KBiBeF6 (P21/m)
functional: r2SCAN
average Bader volume per K atom: 19.4 Å3
average Bader volume per Bi atom: 15.8 Å3
average Bader volume per Be atom: 1.3 Å3
average Bader volume per F atom: 14.7 Å3

monoclinic Ra2CuCl6 (P21/c, no. 14)
functional: r²SCAN+U+rVV10
average Bader volume per Ra atom: 29.7 Å3
average Bader volume per Cu atom: 11.0 Å3
average Bader volume per Cl atom: 31.2 Å3

orthorhombic La2Ru (Pnma, no. 62)
functional: r2SCAN
average Bader volume per La atom: 25.7 Å3
average Bader volume per Ru atom: 32.4 Å3

triclinic C9H18B10 (P-1, no. 2)
functional: r²SCAN+rVV10
average Bader volume per C atom: 11.1 Å3
average Bader volume per H atom: 9.0 Å3
average Bader volume per B atom: 5.6 Å3

monoclinic Cs2AlCl5 (P21/c, no. 14)
functional: r²SCAN+rVV10
average Bader volume per Cs atom: 38.7 Å3
average Bader volume per Al atom: 4.5 Å3
average Bader volume per Cl atom: 36.1 Å3

Ca3In2Sb4 (Pnnm)
functional: r²SCAN+rVV10
average Bader volume per Ca atom: 15.3 Å3
average Bader volume per In atom: 25.6 Å3
average Bader volume per Sb atom: 44.6 Å3

CdGeAsP (Cc)
functional: r2SCAN
average Bader volume per Cd atom: 22.1 Å3
average Bader volume per Ge atom: 18.2 Å3
average Bader volume per As atom: 28.6 Å3
average Bader volume per P atom: 26.3 Å3

CsNa2SbCl6 (R3)
functional: r²SCAN+rVV10
average Bader volume per Cs atom: 38.6 Å3
average Bader volume per Na atom: 9.1 Å3
average Bader volume per Sb atom: 20.1 Å3
average Bader volume per Cl atom: 34.7 Å3

scandium aluminate perovskite (Pnma, no. 62)
functional: r2SCAN
average Bader volume per Sc atom: 8.2 Å3
average Bader volume per Al atom: 3.1 Å3
average Bader volume per O atom: 11.7 Å3

Ti4CrGe3 (I4/mcm)
functional: r2SCAN
average Bader volume per Ti atom: 11.5 Å3
average Bader volume per Cr atom: 13.1 Å3
average Bader volume per Ge atom: 21.3 Å3

monoclinic AgBiMoO5 (C2/c, no. 15)
functional: r2SCAN
average Bader volume per Ag atom: 25.4 Å3
average Bader volume per Bi atom: 18.4 Å3
average Bader volume per Mo atom: 11.8 Å3
average Bader volume per O atom: 18.7 Å3

orthorhombic ordered Mg3Ga0.5Al0.5 (Amm2, no. 38)
functional: r2SCAN
average Bader volume per Mg atom: 10.0 Å3
average Bader volume per Ga atom: 39.9 Å3
average Bader volume per Al atom: 44.5 Å3

trigonal CsLiTiCl6 (P312, no. 149)
functional: r²SCAN+rVV10
average Bader volume per Cs atom: 38.5 Å3
average Bader volume per Li atom: 3.5 Å3
average Bader volume per Ti atom: 8.2 Å3
average Bader volume per Cl atom: 31.6 Å3

SrZnCr(PO4)2 (P-1)
functional: r²SCAN+U
average Bader volume per Sr atom: 17.1 Å3
average Bader volume per Zn atom: 9.8 Å3
average Bader volume per Cr atom: 10.2 Å3
average Bader volume per P atom: 2.8 Å3
average Bader volume per O atom: 14.1 Å3

tetragonal Na3Tl5 (I4/mmm, no. 139)
functional: r2SCAN
average Bader volume per Na atom: 10.8 Å3
average Bader volume per Tl atom: 37.9 Å3

Ni3Rh3Pt (R-3)
functional: r2SCAN
average Bader volume per Ni atom: 10.5 Å3
average Bader volume per Rh atom: 14.0 Å3
average Bader volume per Pt atom: 16.3 Å3